Simulation summary

When YSc2AlN (P4/mmm) is calculated with DFT-r2SCAN, the unscreened plasma frequency is 3.05 eV, the root-mean-square Fermi velocity is 3.76 ×10⁵ m/s, the electrical resistivity times electron MFP is 20.2 ×10⁻¹⁶ Ω m², the plasma frequency along the direction where it is lowest is 2.95 eV, the maximum plasma energy ħω_p is 3.10 eV and the electrical resistivity times electron mean free path (ρ·λ) for transport along the best axis is 19.4 ×10⁻¹⁶ Ω m². When In8Ga3Sn4 (P-4m2) is calculated with DFT-r2SCAN, the unscreened plasma frequency is 5.78 eV, the root-mean-square Fermi velocity is 8.88 ×10⁵ m/s, the electrical resistivity times electron MFP is 14.3 ×10⁻¹⁶ Ω m², the plasma frequency along the direction where it is lowest is 5.61 eV, the maximum plasma energy ħω_p is 5.86 eV and the electrical resistivity times electron mean free path (ρ·λ) for transport along the best axis is 13.5 ×10⁻¹⁶ Ω m². When NbAuAl (I4mm) is calculated with DFT-r2SCAN, the unscreened plasma frequency is 4.14 eV, the root-mean-square Fermi velocity is 4.15 ×10⁵ m/s, the electrical resistivity times electron MFP is 13.1 ×10⁻¹⁶ Ω m², the plasma frequency along the direction where it is lowest is 2.81 eV, the maximum plasma energy ħω_p is 4.66 eV and the electrical resistivity times electron mean free path (ρ·λ) for transport along the best axis is 10.4 ×10⁻¹⁶ Ω m². When CoNi2Sn4 (C2/m) is calculated with DFT-r2SCAN, the unscreened plasma frequency is 4.62 eV, the root-mean-square Fermi velocity is 5.33 ×10⁵ m/s, the electrical resistivity times electron MFP is 13.0 ×10⁻¹⁶ Ω m², the plasma frequency along the direction where it is lowest is 3.14 eV, the maximum plasma energy ħω_p is 5.75 eV and the electrical resistivity times electron mean free path (ρ·λ) for transport along the best axis is 8.84 ×10⁻¹⁶ Ω m². We ran DFT-r2SCAN on La9Co2In3 (P-3m1) and found that its unscreened plasma frequency is 2.13 eV, its root-mean-square Fermi velocity is 2.58 ×10⁵ m/s, its electrical resistivity times electron MFP is 30.2 ×10⁻¹⁶ Ω m², its plasma frequency along the direction where it is lowest is 2.13 eV, its maximum plasma energy ħω_p is 2.14 eV and its electrical resistivity times electron mean free path (ρ·λ) for transport along the best axis is 29.8 ×10⁻¹⁶ Ω m². We ran DFT-r2SCAN on Sr2PtSi2 (C2/m) and found that its unscreened plasma frequency is 3.42 eV, its root-mean-square Fermi velocity is 4.83 ×10⁵ m/s, its electrical resistivity times electron MFP is 21.9 ×10⁻¹⁶ Ω m², its plasma frequency along the direction where it is lowest is 1.81 eV, its maximum plasma energy ħω_p is 4.32 eV and its electrical resistivity times electron mean free path (ρ·λ) for transport along the best axis is 13.6 ×10⁻¹⁶ Ω m². We ran DFT-r2SCAN on La4Pd12As (Im-3m) and found that its unscreened plasma frequency is 2.99 eV, its root-mean-square Fermi velocity is 5.51 ×10⁵ m/s and its electrical resistivity times electron MFP is 31.4 ×10⁻¹⁶ Ω m². When ZnNi4O6 (Cmcm) is calculated with r2SCAN+U, the unscreened plasma frequency is 1.30 eV, the root-mean-square Fermi velocity is 1.70 ×10⁵ m/s, the electrical resistivity times electron MFP is 53.7 ×10⁻¹⁶ Ω m², the plasma frequency along the direction where it is lowest is 0.89 eV, the maximum plasma energy ħω_p is 1.80 eV and the electrical resistivity times electron mean free path (ρ·λ) for transport along the best axis is 31.2 ×10⁻¹⁶ Ω m². When ThPu2Se3 (C2/m) is calculated with r2SCAN+rVV10, the unscreened plasma frequency is 1.18 eV, the root-mean-square Fermi velocity is 1.56 ×10⁵ m/s, the electrical resistivity times electron MFP is 63.0 ×10⁻¹⁶ Ω m², the plasma frequency along the direction where it is lowest is 0.98 eV, the maximum plasma energy ħω_p is 1.39 eV and the electrical resistivity times electron mean free path (ρ·λ) for transport along the best axis is 48.2 ×10⁻¹⁶ Ω m². We ran DFT-r2SCAN on Ni4Zn3Al (P4/mmm) and found that its unscreened plasma frequency is 5.93 eV, its root-mean-square Fermi velocity is 6.44 ×10⁵ m/s, its electrical resistivity times electron MFP is 10.1 ×10⁻¹⁶ Ω m², its plasma frequency along the direction where it is lowest is 5.00 eV, its maximum plasma energy ħω_p is 7.47 eV and its electrical resistivity times electron mean free path (ρ·λ) for transport along the best axis is 7.48 ×10⁻¹⁶ Ω m². We ran r2SCAN+rVV10 on La3AsPO (P2_1/m) and found that its unscreened plasma frequency is 2.13 eV, its root-mean-square Fermi velocity is 3.57 ×10⁵ m/s, its electrical resistivity times electron MFP is 42.5 ×10⁻¹⁶ Ω m², its plasma frequency along the direction where it is lowest is 1.55 eV, its maximum plasma energy ħω_p is 2.39 eV and its electrical resistivity times electron mean free path (ρ·λ) for transport along the best axis is 36.6 ×10⁻¹⁶ Ω m². When LaYCu4Sn4 (P4mm) is calculated with DFT-r2SCAN, the unscreened plasma frequency is 4.23 eV, the root-mean-square Fermi velocity is 6.63 ×10⁵ m/s, the electrical resistivity times electron MFP is 19.3 ×10⁻¹⁶ Ω m², the plasma frequency along the direction where it is lowest is 3.45 eV, the maximum plasma energy ħω_p is 4.57 eV and the electrical resistivity times electron mean free path (ρ·λ) for transport along the best axis is 16.7 ×10⁻¹⁶ Ω m².